Calculated properties

HSE06 + transition-state theory with r²SCAN prefactors gives H at an interstitial site in amorphous In-Ga oxide (In:Ga = 1:5 at. ratio) (mean over samples) (remark: a learned potential made the glass; the activation energy is too high, to judge by measurements) an E_a of defect diffusion in charge state +1, 100–400 °C of 1.37 eV.
HSE06 (relaxed in HSE06) + transition-state theory with r²SCAN prefactors predicts that O vacancy in amorphous In–Ga–O with a cation ratio In:Ga of 2:1 (180-atom sample no. 3) (remark: a learned potential made the glass; not checked against measurements) has an E_a of defect diffusion in charge state +2, 100–400 °C of 1.29 eV and a log₁₀(D₀ / cm² s⁻¹) for charge state +2, 100–400 °C of -0.2.
DD-PBE0 + transition-state theory with r²SCAN prefactors predicts that amorphous In2O3 containing an H_i defect (180-atom sample no. 3) (remark: a learned potential made the glass; the activation energy is too high, to judge by measurements) has an E_a of defect diffusion in charge state +1, 100–400 °C of 1.26 eV and a log₁₀(D₀ / cm² s⁻¹) for charge state +1, 100–400 °C of -1.6.
HISS + transition-state theory with r²SCAN prefactors gives V_O defect in amorphous InGaZnO4 generated with a cooling rate of 270 K/ps (168-atom sample no. 1) (remark: a learned potential made the glass; not checked against measurements; corrected for the glass's own relaxation) an E_a of defect diffusion in charge state +2, 100–400 °C of 1.79 eV and a log₁₀(D₀ / cm² s⁻¹) for charge state +2, 100–400 °C of -0.6.
DD-PBE0 + transition-state theory with r²SCAN prefactors predicts that H at an interstitial site in amorphous In-Ga-Zn oxide (In:Ga:Zn = 2:1:1 at. ratio) (171-atom sample no. 7) (remark: a learned potential made the glass; the activation energy is too high, to judge by measurements) has an E_a of defect diffusion in charge state +1, 100–400 °C of 1.18 eV and a log₁₀(D₀ / cm² s⁻¹) for charge state +1, 100–400 °C of -0.9.
HISS + transition-state theory with r²SCAN prefactors gives O vacancy in amorphous In–Zn–O with a cation ratio In:Zn of 2:1 (168-atom sample no. 5) (remark: a learned potential made the glass; not checked against measurements; corrected for the glass's own relaxation) an E_a of defect diffusion in charge state +2, 100–400 °C of 1.16 eV and a log₁₀(D₀ / cm² s⁻¹) for charge state +2, 100–400 °C of -0.7.
DD-PBE0 + transition-state theory with r²SCAN prefactors predicts that H at an interstitial site in amorphous In-Ga-Zn oxide (In:Ga:Zn = 3:1:1 at. ratio) (168-atom sample no. 2) (remark: a learned potential made the glass; the activation energy is too high, to judge by measurements; the highest saddle's energy is only estimated) has an E_a of defect diffusion in charge state +1, 100–400 °C of 1.31 eV and a log₁₀(D₀ / cm² s⁻¹) for charge state +1, 100–400 °C of -1.0.
r²SCAN + transition-state theory gives an O vacancy in amorphous In-Zn oxide (In:Zn = 5:1) (174-atom sample no. 6) (remark: a learned potential made the glass; not checked against measurements) an E_a of defect diffusion in charge state +2, 100–400 °C of 1.26 eV and a log₁₀(D₀ / cm² s⁻¹) for charge state +2, 100–400 °C of -0.8.